Formula	Space group	System	Theory	Result
CdAgPS4	I-4, no. 82	-	DFT (PBEsol)	ΔH_f -0.34 eV per atom
MgZn2Cl6	C2/m	-0.75% biaxial strain in the (001) plane	HSE06 hybrid DFT	calculated lowest direct bandgap 6.086 eV
ordered Hf0.5Ti0.5Ir2Zn	I-4m2, no. 119	+1.6% biaxial strain in (001), no Poisson relaxation	r2SCAN meta-GGA	DOS near E_F (about ±0.4 eV) 0.380 states/eV per atom; E(ε) − E(0) 10.68 meV per atom; average in-plane stress (tensile positive) 7.283 GPa
ordered PdNiSi0.75Ge0.25	I4mm, no. 107	-	r2SCAN meta-GGA	lowest ω_opt(Γ) (< 0 if imaginary) 90.85 cm-1